DFT results

formula & system & theory & remark & result \\
\hline
3C-carborundum & Au$_{Si}$, net spin 2 μB at charge -1 and 1 μB at charge -2 & HISS & the spin is unsure; such values missed their lab check & full width at half maximum of the emission band at 0 K for hole capture at charge -2 0.31 eV \\
Nb_5/ML-MoTe$_2$ (ML = monolayer) & lowest form found, unreacted with the surface & rev-vdW-DF2 & the same calculation in r2SCAN+rVV10 missed its lab check; the program warned about an electronic state & energy released per atom on forming the adsorbed cluster from free gas-phase atoms (positive if exothermic) 4.88 eV \\